Hf2VSe4Te2 (P3m1, no. 156); r²SCAN+D3(BJ) (remark: doubtful: it includes the strain energy of another functional's geometry); E_form: -1.03 eV/atom
cesium rhodium fluoride (Cs3RhF6) (Fm-3m, no. 225); BLYP (remark: doubtful: it includes the strain energy of another functional's geometry); E_form: -2.44 eV/atom
Hf4S (Pm-3m); DFT (LDA) (remark: doubtful: it includes the strain energy of another functional's geometry); E_form: -0.46 eV/atom
stibnite antimony sulfide (Pnma, no. 62); r²SCAN+D3(BJ); E_form: -0.38 eV/atom [expt.: formation enthalpy = -34.656 kcal/mol (antimonite, 298 K)]
Ca3In3Sn2VO14 (P321, no. 150); rSCAN (remark: doubtful: it includes the strain energy of another functional's geometry); E_form: -2.19 eV/atom
AgP2VS6 (P2/c); DFT (LDA) (remark: doubtful: it includes the strain energy of another functional's geometry); E_form: -0.46 eV/atom
iridium silicide (Ir3Si4) (R-3m, no. 166); DFT-HSE06 (remark: doubtful: it includes the strain energy of another functional's geometry); E_form: -0.65 eV/atom
ordered Bi2Se0.25S1.25Te1.5 (Pm, no. 6); r²SCAN+D4 (remark: doubtful: it includes the strain energy of another functional's geometry); E_form: -0.38 eV/atom